Mn1.5Ca0.5SiO4 [Pnma, No. 62], random substitutional alloy by r2SCAN+U => enthalpy of mixing 8.0 meV atom⁻¹, Ω (regular solution model) 0.148 eV per shared site, net spin moment ms 0.00 μ_B/atom, relative excess volume V^E/V_Vegard -0.1 %
tetragonal LaAuZn3 [I4mm, No. 107] by r2SCAN => main component Vzz of the EFG tensor at Au -6.80 ×10²¹ V/m², Au-site field-gradient asymmetry parameter 0.00
rhombohedral PbBi6Te10 [R-3m, No. 166] by r2SCAN+rVV10 => heat capacity Cv at 50 K 272 J/(mol K), heat capacity Cv at 100 K 374 J/(mol K), heat capacity Cv at 200 K 411 J/(mol K), heat capacity Cv at 298 K 418 J/(mol K), heat capacity Cv at 600 K 423 J/(mol K), heat capacity Cv at 1000 K 423 J/(mol K)
tetragonal CaCoCuGe2 [I-4m2, No. 119] by r2SCAN + spin-orbit coupling => magnetic anisotropy constant K 0.090 MJ/m³, MCA energy 0.047 meV per magnetic atom